Computed values

1. K4W2O6S2·3H2O (C2/c): r2SCAN calculated smallest valence-to-conduction band separation at the same k-point 4.27 eV, calculated band gap with SOC 4.22 eV